First-principles data

MnMoIr6 (space group P-3m1) (periodic 2/2 multilayer) was studied in TM, where its total magnetic moment per atom equals 0.34 Bohr magnetons per atom.
Cr2HfZrTa2C6 (space group Pmm2) (periodic 1/1 multilayer) was studied in optPBE-vdW, where its total magnetic moment per atom equals 0.33 Bohr magnetons per atom.